Simulation summary

antiferrodistortive TiSrO3, Cr_Ti defect, net spin moment: 2 μB for charge 0, 3 μB for charge -1 by DD-r2SCAN (remark: the carrier changes its orbital on the way; depends on the cell's size; may include a distortion of the host itself; such barriers missed their lab check, and real ones can be far lower) -> classical electron trapping barrier from configuration-coordinate potential energy curves, defect charge 0 before capture 0.30 eV, nonradiative electron capture barrier in the Marcus approximation, charge state 0 before capture 0.36 eV, Marcus barrier for hole capture in charge state -1 0.01 eV